C5H6O2 (P21/c), at 1.5 GPa | r2SCAN+D3(BJ) (remark: without LO-TO splitting) | ω_max(Γ): 3228 cm-1
MnCoAl2 (P4/mmm) | WC | net magnetic moment μ: 0.4 μB per atom
BaSrZn2 (R3m) | r²SCAN | length of lattice vector a: 4.592 Å | c-axis length: 24.41 Å | crystallographic density D_x: 3.975 g cm⁻³ | mean nearest-neighbour distance: 3.004 Å
Ca4NiSe5 (R-3m) | r²SCAN | crystallographic density D_x: 4.240 g cm⁻³ | mean nearest-neighbour distance: 2.864 Å | length of lattice vector a: 4.089 Å | c-axis length: 49.81 Å | average Ni-site bond length (6 nearest neighbors): 2.692 Å
PtPdGeSi (Pm), -1% uniaxial strain along [001] | rSCAN | DOS within ~0.2 eV of E_F: 0.241 states/eV per atom
Sr2CN2H2 (P-3m1) | PET-OMat-S (machine-learned potential) | volume: 17 Å^3/atom
SrCaSe4 (P4/nbm) | GGA-PBEsol | strong optical absorption onset E_onset at 10 μm⁻¹: 1.936 eV | power reflection coefficient at 589 nm: 36.04 % | refractive index at a wavelength of 589 nm: 3.654 | refractive index at a wavelength of 193 nm: 2.050 | extinction coefficient k at 193 nm: 2.135
CrFe4Rh (F-43m) | vdW-DF2 (remark: doubtful: it includes the strain energy of another functional's geometry) | E_f: 0.1 eV per atom
Mg3SSe2 (P3m1) | HSE | electron band mass: 0.23 m_e
TiFeNiZn (F-43m) | WC | DOS within ~0.2 eV of E_F: 0.304 states/eV per atom | ⟨v_F⟩: 2.842 10⁵ m/s
AsNS2F6 (C2/m), at 4 GPa | HSE06+D3 | calculated direct gap E_g,dir: 3.205 eV
K4ThS4 (C2/m) | r²SCAN | K_0: 22 GPa
ZrAl2N (Cmmm) | HSE | calculated E_g: 0.0 eV
LiTaO2 (P3m1), P3m1 order with 38% unlike pairs | AM05 (remark: doubtful: it includes the strain energy of another functional's geometry) | E_f: -2.2 eV per atom
Sc2WMo (P4mm) | WC | E_f: 0.0 eV per atom
Mg5Se4Te (R3m) | PBEsol0 | calculated direct gap E_g,dir: 2.947 eV